LaBrI2 (space group P21/m); DFT-PBEsol; volume 35.0 Å³ per atom
AlSe (space group Cmcm); HSE06+D3; volume 25.4 Å³ per atom
La4GeSb (space group P21/m); r2SCAN+SOC; volume 32.9 Å³ per atom
pentavanadium octasulfide (V5S8) (space group C2/m); DFT-r2SCAN; volume 17.5 Å³ per atom
EuZn2 (space group Imma); DFT-PBEsol; volume 20.6 Å³ per atom
AlSnTe (space group C2/m); HSE06+D3(BJ); volume 30.9 Å³ per atom
silver metaborate (AgBO2) (space group C2/c); MACE-MPA-0 (machine-learned potential); volume 12.9 Å³ per atom
In2GaP2Sb (space group I-4m2); r2SCAN+rVV10; volume 26.3 Å³ per atom
TiMoCu (space group P4/nmm); MACE-MPA-0 (machine-learned potential); volume 14.8 Å³ per atom
La4BiAsPTe (space group P2/m); PET-OMAD-S (machine-learned potential); volume 31.0 Å³ per atom
W4Mn (space group I4/m); DFT-PBEsol; volume 14.8 Å³ per atom
Mg3Y3Au2Ag (space group P-62m); rMS-RPBEl; volume 23.2 Å³ per atom